r2SCAN meta-GGA gives La3Ag4Zn2 (C2/m) an average volume of lanthanum atoms by Bader partitioning of 23.6 Å3, an average volume of silver atoms by Bader partitioning of 25.8 Å3 and an average volume of zinc atoms by Bader partitioning of 20.9 Å3.
r²SCAN+rVV10 predicts that triclinic C19H16N2O4 (P1) has a 2p orbital population per C atom (occupied states) of 2.7, a DOS-weighted average of E − E_VBM over occupied C 2p states of -5.24 eV, a 1s orbital population per H atom (occupied states) of 0.6, a DOS-weighted average of E − E_VBM over occupied H 1s states of -6.44 eV, a 2p orbital population per O atom (occupied states) of 4.7 and a DOS-weighted average of E − E_VBM over occupied O 2p states of -4.58 eV.
r2SCAN meta-GGA predicts that orthorhombic CsRhNp2S4 (Cmcm) has a mean atomic volume of 25.0 Å^3/atom.
r²SCAN+rVV10 predicts that rhombohedral RaPuBr6 (R-3) has a mean atomic volume of 37.8 Å^3/atom.
r²SCAN+U predicts that CoV3O8 (P1) has an electron effective mass m_e* at 12° to [110] of 7.7 m₀, an electron effective mass m_e* at 10° to [1−11] of 15 m₀ and an electron effective mass m_e* at 14° to [1−1−1] of 32 m₀.
r2SCAN meta-GGA gives MnGa2S4 (I-4) an average volume of manganese atoms by Bader partitioning of 14.1 Å3, an average volume of gallium atoms by Bader partitioning of 12.5 Å3 and an average volume of sulfur atoms by Bader partitioning of 28.5 Å3.
HSE06 hybrid DFT predicts that monoclinic Cs6AgCl5 (C2/m) has a calculated E_gap of 3.18 eV.
r2SCAN meta-GGA gives RhPt3Zn4 (P4/mmm) a CIELAB lightness L* of 79, a CIELAB a* of 1, a CIE b* of 4 and a CIELAB chroma C* of 4.
r2SCAN meta-GGA predicts that rhombohedral Rb2PbCr2O8 (R-3m) has a 3d orbital population per Cr atom (occupied states) of 3.9, a DOS-weighted average of E − E_VBM over occupied Cr 3d states of -3.60 eV, a 2p orbital population per O atom (occupied states) of 4.7 and a DOS-weighted average of E − E_VBM over occupied O 2p states of -2.04 eV.
r²SCAN+rVV10 gives triclinic Y7FeBr12 (P-1) a J_s of 0.019 T.
r²SCAN+rVV10 gives tetragonal In4GeSb2Po (I-42m) an average volume of indium atoms by Bader partitioning of 27.8 Å3, an average volume of germanium atoms by Bader partitioning of 30.9 Å3, an average volume of antimony atoms by Bader partitioning of 41.8 Å3 and an average volume of polonium atoms by Bader partitioning of 47.6 Å3.
r2SCAN meta-GGA gives monoclinic Ba6AuIn2N (P2_1/c) a density of states at the Fermi level with spin-orbit coupling of 0.43 per eV per atom.
r²SCAN+rVV10 predicts that triclinic AgVICl6 (P1) has a vanadium site moment of 0.91 μB.
r2SCAN meta-GGA gives HgPdIr2O6 (Cmmm) a DOS at E_F of 0.51 per eV per atom.
r2SCAN meta-GGA gives tetragonal ScTiS (P4/nmm) (remark: metallic, and in good metals electrons carry most of the heat) a Pugh's ratio B/G of 1.54, a longitudinal sound velocity v_L of 7.05 km s⁻¹, a transverse sound velocity of 4.16 km s⁻¹, an average speed of sound of 4.61 km s⁻¹, a T_D of 522 K and a minimum phonon thermal conductivity of 1.2 W/m-K.
r2SCAN meta-GGA predicts that K2TlF3 (C2/m) has an energy spacing of the two uppermost valence bands of 0.40 eV.